Within PW6B95-D3(BJ)//ωB97X-D3(BJ), the gas-phase oxidative addition Rh(Me-amd)(CO)2 + Si2H6 → Rh(Me-amd)(SiH3)2(CO)2 (Me-amd: N,N'-dimethylacetamidinate) (remark: the same calculation in ωB97M-V missed its lab check on activation energies) is found to have a Δ‡H at 298 K (singlet PES, referenced to separated reactants) of 38.4 kJ mol⁻¹. HCO* on F-precovered Rh(111), 9.9 F nm⁻² (in-plane cell area 1.01 nm²) was studied in optB88-vdW//rev-vdW-DF2 (remark: the same calculation in rev-vdW-DF2 missed its lab check on clean surfaces), where its formation energy (gas-phase references: CH4, H2O, H2) equals 1.39 eV. The reaction Si-Si + NH3 → Si-NH2 + H-Si of one molecule with one Si-Si bond in silicon-rich hydrogenated amorphous silicon nitride (SiN:H) with 13% H (modelled as Si52N56H16) (at one 2.34 Å bond picked as typical, with the attacked Si bonded to 3 N and 1 Si, and the leaving Si to 2 N and 2 Si at angles of 98°, 118° and 121° to the bond) was studied in rev-vdW-DF2 on r2SCAN+rVV10 geometries (remark: barely checked against measurements; the glass is a bond-switching model; other bonds change too; probably about 0.2 eV too low, to judge by coupled cluster on molecules; leaves out any barrier to the bond's final parting), where its saddle-point energy (isolated molecule + pristine glass taken as zero) equals 2.38 eV. A H_{i}-N_{P} pair in gallium phosphide (GaP) (charge 0, C3v symmetry, local vibrational mode: the highest of 4, mainly a stretch of N-H) was studied in r2SCAN (remark: the harmonic and anharmonic values are both rough), where its v = 0 → 1 transition wavenumber in this mode's one-dimensional anharmonic potential equals 2459 cm^-1, its ν_anh(0→2) equals 4470 cm^-1, its anharmonic fundamental ν01 after H → D isotopic substitution equals 1878 cm^-1, its hydrogen-to-deuterium ratio of anharmonic vibrational wavenumbers equals 1.309 and its relative frequency shift due to anharmonicity Δν_anh/ν_harm equals -13.5 %.